Calculated properties

compound; symmetry; theory; result
AgMnSbO4F2; #14; r²SCAN+U+rVV10; "largest site-resolved magnetic moment 2.60 Bohr magnetons; spontaneous magnetization 0.32 T; energy change from FM to the most stable non-FM ordering 1 meV per magnetic atom"
γ-lithium iron(III) oxide; #141; r²SCAN+U; cell volume per atom 9 Å3/atom
SbSe2; #12; r²SCAN+rVV10; E_form -0.2 eV atom⁻¹
Cu4ZnO3; C2; r²SCAN; cell volume per atom 13 Å3/atom